Simulation summary

According to DFT (PBE), VNbO₅ (Cm) (-2.4% biaxial strain in the (001) plane) (remark: doubtful) has a directionally averaged hole effective mass (harmonic mean) of 2.138 m₀.